reaction Ni(dmap)2* → Ni(CH3N(CH3)CHCH(CH3)O)(dmap)* + H* on Ni/Si-terminated NiSi(111) precovered with 7.8 Ni per nm², 1.54 nm² cell, dmap: 1-dimethylamino-2-propoxide | rev-vdW-DF2 (remark: this method missed its lab check on clean surfaces' barriers; the clean surface was searched harder than the layer; it binds differently on the clean surface) | change in apparent activation energy relative to the clean surface, both measured from the gas phase 0.90 eV
OsAl (Pm-3m), Na migration by the vacancy mechanism, on Al's site, paired with a vacancy of Al | PBEsol on r2SCAN geometries (remark: the same calculation in r2SCAN missed its lab check; a lower, disordered structure isn't counted) | activation energy of diffusion at a fixed vacancy concentration 2.81 eV
hydroxylated monoclinic HfO2(-111), with 2.3 terminal OH and 2.3 bridging OH per nm², band of the C-C stretch of CH3 bonded to C (mixed with the rock of CH3 bonded to C; bend of CH bonded to two C and Ru; the lower in wavenumber of 2 such; one mode per cell) at the reacting site after the step O-H* + Ru(EtCp)(dmpd) → O-Ru(EtCp)* + Hdmpd (dmpd = 2,4-dimethylpentadienyl), 1.3 nm² cell | r2SCAN+rVV10 (remark: such values missed their lab check in r2SCAN+rVV10; the product may have lower forms) | ω_harm 993 1/cm | vibrational wavenumber in the harmonic approximation with hydrogen exchanged for deuterium 770 1/cm
the aqueous cleavage of the Si-O bond of SiF3-OSiH3 (a cluster model of SiO2) by F⁻, 4 further explicit waters, etchant at 1 mol/L, associative path | DLPNO-CCSD(T)/CBS//B3LYP-D4 plus ωB97M-V/SMD solvation (remark: this method missed its lab check; in ωB97M-V/SMD it lies below a neighboring minimum, so is no barrier from that side) | free energy of the third transition state (2 hydrogen transfers) relative to the isolated reactants at 25 °C 18.3 kJ/mol | ΔG‡ of TS4 (H transfer) measured from the separated reactants at 25 °C 9.7 kJ/mol
clean Pt(111) single-crystal surface, ordered monolayer of the phosphonic acid C4H11O3P (R-PO(OH)2 → RPO3H* + ½ H2, R = butyl), 4.28 molecules per nm², 2 per cell | r2SCAN+rVV10 on rev-vdW-DF2 geometries (remark: not checked against measurements) | ΔE_rxn per molecule (vs uncoated surface + gas, negative if favourable) -1.27 eV | substrate workfunction (WF) before SAM deposition 5.84 eV
disilicon dinitride oxide (Cmc2₁, orthorhombic), silicon-site iron, net spin 3 μB at charge +1 and 4 μB at charge 0 | DFT (r2SCAN) (remark: the spin is unsure; from an extrapolated curve; such values missed their lab check) | Franck–Condon relaxation energy in charge state +1 after a vertical transition from charge state 0 0.61 eV | HR factor, q = +1, starting at the q = 0 geometry 9.6
aqueous Ge-O scission with H₃PO₄ as the etching species (Ge(OH)F₂-OSiH₃ cluster for SiGe oxide), 3 further explicit waters, etchant at 1 mol/L, associative path | r2SCAN-D4/SMD//B3LYP-D4 (remark: this method missed its lab check) | ΔG of adduct intermediate IM4 with respect to the separate reactants at 25 °C -11.2 kJ/mol | Gibbs energy change from the separated reactants to the fifth transition state (Ge–O bond rupture) at 25 °C 4.8 kJ/mol | Gibbs energy ΔG of the post-reactive complex relative to the reactants at infinite separation (25 °C) -6.7 kJ/mol
Sb2Te3, recoiling Te atom, tetradymite structure, bonded to 3 Sb, 140-atom cell at 0 K, at r2SCAN+rVV10's lattice, kicked along [0.09 0.91 -1 0.08], 16° from pointing at a bonded neighbour, on a line that passes 0.8 Å from the Sb atom 2.9 Å ahead, one trajectory after a recoil of 17.2 eV | r2SCAN molecular dynamics | time of maximum potential energy 129.5 fs | distance between the recoiling atom and its original site at the time of maximum PE 2.34 Å | Sb–Sb distance of closest approach in the simulation cell 3.18 Å | shortest Sb-Te interatomic distance in the supercell during the trajectory 2.00 Å | Te–Te distance of closest approach in the simulation cell 2.52 Å
zinc blende gallium monophosphide, antisite gallium on the phosphorus sublattice, in its lowest form at each charge | DFT (r2SCAN) (remark: not checked against measurements) | ΔV_rel (q = -1, EF = EV) 7.5 Å³ | charge-state -1 relaxation volume, Fermi level pinned to the conduction band edge 10.6 Å³ | dE_f/dε_∥ ((001) biaxial strain, tension positive, charge state -1, EF = E_VBM) -47 meV/% | minimum ∂E_form/∂ε over orientations, uniaxial tension along [110] with lateral relaxation, charge state -1, Fermi level at Ev -45 meV/% | maximum strain derivative of the defect formation energy over orientations, uniaxial tension along [110], charge state -1, Fermi level at the VBM -1 meV/%
Al₃Hf (I4/mmm, tetragonal), free-standing (101) slab, 2.96 nm thick,, D022 structure, 33 atomic layers, both faces Al-terminated and cut 0.90 Å above the next Al layer, 300 K, current along [1-1-1] | DFT (r2SCAN) (remark: not checked against measurements; partly reconstructed from the ideal cut) | ballistic conductance per unit width 14.9 G₀/nm | area-specific ballistic conductance G_bal/A 0.392 ×10¹⁵ S/m² | ballistic conductance per unit area relative to bulk 0.808 | bulk-normalized conductivity (CRTA, same τ as bulk) 0.669
4H-carborundum (P6₃mc, hexagonal), defect pair of a native carbon interstitial and silicon-site gallium, 4H polytype, charge +1, on the Si site with 4 C at 1.89 to 1.90 Å and the C site with 4 Si at 1.89 Å, atom: C with 1 C at 1.25 Å, 1 Si at 1.80 Å and 1 Ga at 2.07 Å, part of the defect | PBEsol ΔSCF on r2SCAN geometries (remark: such values missed their lab check; less sure, as charge may have moved towards the hole) | C 1s BE shift referenced to the mean over C sites in the pristine host 1.74 eV
clean (0001) surface of hexagonal La₂O₃, surface O atom (bonded to 4 La; 0.7 Å below the adsorbate-free surface's top heavy atom) beside intact adsorbed hexafluoroacetylacetone (enol), coverage 0.83 per nm² | r2SCAN ΔSCF on r2SCAN+rVV10 geometries (remark: its lab check passed, but had no case like this; the substrate's O line converged slowly; a little less sure, as it converged slowly) | O 1s BE shift from the substrate signal -0.09 eV | final-state component of the O 1s CLS (referenced to the substrate line) 0.13 eV
V_O near the Al₂O₃/Si(001) interface, 6.7 Å into the amorphous Al2O3 from interface 2, the lower (001) face of Si against Al2O3, at a site bonded to 3 Al | hybrid DFT (HSE06) (remark: one site in one model; a lower structure may be missing; this method missed its lab check) | spacing of the (q/q−1) and (q+1/q) charge transition levels, U_eff = ε(q/q−1) − ε(q+1/q), at q = +1 0.11 eV
Si(100)-(2×1), with one H on each dimer atom, band of the C-C stretch of CH bonded to two C (mixed with the bend of CH bonded to two C; the 3rd highest in wavenumber of 3 such; one mode per cell) at the reacting site after the step Si-H* + CoCp2 → Si-C5H5* + CoH(C5H5), 1.2 nm² cell | DFT (PBEsol) (remark: not checked against measurements; the product may have lower forms; rough, from few k-points) | IR intensity per cell summed over both in-plane directions 13 km/mol
amorphous In-Ga-Zn-O (In:Ga:Zn = 2:1:1), O atom (neighbours Ga at 1.83 Å (which has 4 O), Zn at 1.93 Å (5 O), In at 2.25 Å (6 O)), defect-free, quenched sample 8 | r2SCAN ΔSCF (remark: not checked against measurements; a learned potential made the glass) | O 1s XPS binding energy shift vs. the mean over O atoms in the defect-free film -0.30 eV
single Zr atom adsorbed on Ag(100) | RPBE (remark: the same calculation in r2SCAN+rVV10 missed its lab check on barriers) | lowest-barrier direction's hop activation energy 0.585 eV | energy barrier for the exchange mechanism with a surface atom 0.228 eV